Computed values

We ran HSE06 on V_Si with 4 H atoms added, near the interface of HfSiO4 on Si(001) (interface 1 (HfSiO4 on the upper Si(001) face), 3.1 Å into the Si) (remark: one site in one model; includes a wider rearrangement of the stack; the defect moves or rebonds away from this site; not checked against measurements) and found that its energy required to remove 4 H as free atoms, with the charge staying at 0 is 10.52 eV, its binding energy w.r.t. 4 gas-phase H atoms (positive when bound), Fermi level at the valence band edge of Si is 10.52 eV, its energy gained on binding 4 isolated hydrogen atoms, Fermi level at mid-gap of Si is 10.52 eV and its energy released on binding 4 free H atoms, EF = E_CBM of Si is 10.52 eV.